Q: What does r²SCAN+SOC give for monoclinic PaNaK2Te4 (P2/m, monoclinic)?
A: The valence-band spin splitting is 0.00 meV, the linear-in-k valence-band spin-splitting parameter is 0.00 eV Å, the spin-orbit-induced spin splitting in the conduction band is 0.00 meV and the conduction band spin splitting parameter α_c is 0.00 eV Å.

Task: estimate the r²SCAN+SOC result for monoclinic BiAc2K3Se6 (C2/m, monoclinic).
Answer: valence-band spin splitting 0.00 meV, linear-in-k valence-band spin-splitting parameter 0.00 eV Å, spin-orbit-induced spin splitting in the conduction band 0.00 meV and conduction band spin splitting parameter α_c 0.00 eV Å